Computed values

According to r2SCAN+rVV10, BaSi₂As₂ (P4₂mc, no. 105) (at 300 K) has a frequency below which heat is carried (50%) of 31 cm-1 and a frequency below which heat is carried (90%) of 107 cm-1.